Simulation summary

[r²SCAN] ordered Mo2Sn0.5Ge0.5C (P-6m2): hyperbolic bandwidth = 0.00 eV, average interband contribution to Im(ε) in the 800–2500 nm range = 44
[r²SCAN+rVV10 shifted to the HSE06 gap] C5H10N2O6 (P21): photon energy at which the direct absorption coefficient reaches 1 μm⁻¹ = 6.64 eV, calculated optical absorption onset relative to Eg = 0.06 eV, photon energy at which the direct absorption coefficient reaches 10 μm⁻¹ = 7.26 eV, direct contribution to the absorption coefficient at 589 nm = 0.00 per μm, ideal PCE at 0.5 μm absorber thickness (direct transitions only) = 0.0 %